Computed values

r2SCAN+D3(BJ) run on trigonal Hf₂Ti₂SSe₇ (P3m1), biaxially strained by +2% in the (0001) plane, cell otherwise fixed finished: E(ε) − E(0) = 8.261 meV/atom, average in-plane normal stress (+ tensile, − compressive) = 2.795 GPa
r2SCAN+SOC run on trigonal In₂GaAs₂Sb (P3m1), +0.8% uniaxial deformation along [0001] finished: E(ε) − E(0) = 0.557 meV/atom, uniaxial stress σ (positive in tension) = 0.774 GPa
r2SCAN run on monoclinic Sr₂Ca₄TeSe₅ (C2), sheared by +3.38% between the [100] and [010] axes finished: E(ε) − E(0) = 3.159 meV/atom, shear component of the stress tensor = 1.040 GPa
PBEsol run on orthorhombic Cu₂GeSSe₂ (Cmc2₁), (010) biaxial strain, ε = -1.2% finished: E(ε) − E(0) = 2.424 meV/atom, average in-plane normal stress (+ tensile, − compressive) = -1.628 GPa
MACE-MPA-0 (machine-learned potential) run on triclinic RbCdYBr₅Cl (P1), +2% strain along [001], no Poisson relaxation finished: E(ε) − E(0) = 0.546 meV/atom, uniaxial stress σ (positive in tension) = 0.220 GPa
r2SCAN-L run on rhombohedral ordered Ge₀.₃Si₀.₇ (R3m), (0001) biaxial strain, ε = -0.75% finished: E(ε) − E(0) = 2.061 meV/atom, average in-plane normal stress (+ tensile, − compressive) = -1.656 GPa
MACE-MPA-0+D3(BJ) (machine-learned potential) run on GaAl2P3 (I-4m2), +2.4% uniaxial strain along [001], other dimensions held finished: E(ε) − E(0) = 4.719 meV/atom, uniaxial stress σ (positive in tension) = 3.121 GPa
LDA run on CsLaIn2I6 (R3), +1.6% biaxial strain in the (0001) plane, other dimensions held finished: E(ε) − E(0) = 2.156 meV/atom, average in-plane normal stress (+ tensile, − compressive) = 0.456 GPa
rVV10 run on tetragonal ordered AuBr₀.₅I₀.₅ (P4̄2₁m), -1% uniaxial deformation along [110] finished: E(ε) − E(0) = 0.188 meV/atom, uniaxial stress σ (positive in tension) = -0.203 GPa
r2SCAN run on orthorhombic Al₃NPAs (Imm2), biaxially strained by -3% in the (001) plane, cell otherwise fixed finished: E(ε) − E(0) = 26.64 meV/atom, average in-plane normal stress (+ tensile, − compressive) = -8.799 GPa
r2SCAN run on trigonal Ga₄B₂As₃Sb₃ (P3m1), (0001) biaxial strain, ε = +1.5% finished: E(ε) − E(0) = 4.382 meV/atom, average in-plane normal stress (+ tensile, − compressive) = 2.023 GPa
Stillinger-Weber (force field) run on zinc blende ZnS (F4̄3m), +2% uniaxial deformation along [110] finished: E(ε) − E(0) = 1.461 meV/atom, uniaxial stress σ (positive in tension) = 1.272 GPa
PBEsol run on AlBAs2 (P-4m2), +0.5% biaxial strain in the (001) plane finished: E(ε) − E(0) = 0.468 meV/atom, average in-plane normal stress (+ tensile, − compressive) = 0.841 GPa
r2SCAN run on tetragonal CdCuOS (P4/nmm), (100) biaxial strain, ε = -1.5% (remark: doubtful) finished: E(ε) − E(0) = 2.035 meV/atom
PBEsol run on monoclinic lanthanum niobate, (001) biaxial strain, ε = -2.4% finished: E(ε) − E(0) = 8.401 meV/atom, average in-plane normal stress (+ tensile, − compressive) = -4.334 GPa
r2SCAN run on monoclinic HgSc₂Se₂Te₂ (C2), (001) biaxial strain, ε = +1.5% finished: E(ε) − E(0) = 1.945 meV/atom, average in-plane normal stress (+ tensile, − compressive) = 0.616 GPa